Calculated properties

Crystal & Symmetry & Functional & Result \\
\hline
GdAlO3 perovskite & Pnma & DFT-r2SCAN & energy offset ΔE to the next same-spin valence band 0.00 eV \\
orthorhombic U$_3$Fe$_2$Ge$_7$ (uranium iron germanide) & Cmmm, no. 65 & DFT-r2SCAN & ρλ along the worst axis 67.1 ×10⁻¹⁶ Ω m²; charge-current spin polarization P$_j$ -40 % \\
monoclinic K$_2$Ni$_3$F$_8$ (potassium nickel fluoride) & C2/m, no. 12 & r2SCAN+U & N$_v$ at room temperature 8.4e+20 per cm³; energy offset ΔE to the next same-spin valence band 0.04 eV; separation of the valence-band edges of the two spin channels 0.00 eV \\
cubic intermetallic YNi$_4$Ag & F-43m, no. 216 & DFT-r2SCAN & reflectance (λ = 450 nm) 51 %; reflectance (λ = 550 nm) 64 %; reflectance (λ = 633 nm) 66 %; reflectance (λ = 650 nm) 66 % \\